formula  symmetry  theory  result
tetragonal Y2Al  I4/mmm, tetragonal  r2SCAN  wavelength of the dip in R(λ) 420 nm; dip reflectivity R_dip 43 %
monoclinic Cr14VS20  C2/m, monoclinic  r2SCAN  total magnetic moment per atom 0.00 Bohr magnetons per atom
CsAg2BiS3  P21/c  r2SCAN+rVV10  Cs 5p orbital occupancy per atom 6.0; DOS-weighted average of E − E_VBM over occupied Cs 5p states -8.30 eV; Ag 4d orbital occupancy per atom 9.8; DOS-weighted average of E − E_VBM over occupied Ag 4d states -3.42 eV; Bi 6s orbital occupancy per atom 2.0; DOS-weighted average of E − E_VBM over occupied Bi 6s states -10.07 eV
YScZr2N4  Imma  r2SCAN  reflectance at a wavelength of 450 nm 10 %; reflectance at a wavelength of 550 nm 54 %; reflectance at a wavelength of 633 nm 83 %; reflectance at a wavelength of 650 nm 85 %